| formula | symmetry | system | theory | remark | result |
|---|---|---|---|---|---|
| Cu2GeTe2Se | Imm2 | - | r2SCAN meta-GGA | - | volumetric mass density 5.90 g/cc; decomposition energy ΔE$_d$ (compound minus competing phases) 29 meV atom⁻¹; cohesive energy 3.28 eV/atom; density of states at the Fermi energy 0.20 per eV per atom |
| CdIn16Ge7Te32 | I-4 | (123) surface | r2SCAN meta-GGA | perhaps lowered by a distortion | E$_{surf}$ 0.2 J/m² |